Computed values

With r2SCAN+rVV10, we obtain for Au2KSb2 in No. 129 a ΔHf of -0.3 eV/atom.
With DFT-HSE06, we obtain for LiBaP in P-6m2 a ΔHf of -1.0 eV/atom.